According to r2SCAN meta-GGA, a (110) slab of TiTaNbIr (F4̄3m, #216) (t_film = 11.2 Å) has a density of states within about 0.2 eV of the Fermi level of 0.864 states/eV per atom. According to HSE06 hybrid DFT, a (100) slab of HfNb₂N (P4/nmm, #129) (t_film = 9.7 Å) has a work function of 3.42 eV.